With PBE, we obtain for Fe4O3F5 in Amm2 (-1.5% uniaxial strain along [010]) an a of 6.090 Å, a unit-cell parameter b of 6.983 Å, a unit-cell edge length c of 6.386 Å, a mass per unit volume of 4.480 g/cm^3, an average nearest-neighbor distance of 1.951 Å and a minimum first-shell distance around F of 2.024 Å.
Calculations on ordered MnGa0.5Al0.5Ge in P4mm with LDA yield a density of states at the Fermi level of 0.838 states/eV per atom, a DOS spin polarization near EF of -74.38 % and a maximum local spin moment of 1.617 Bohr magnetons.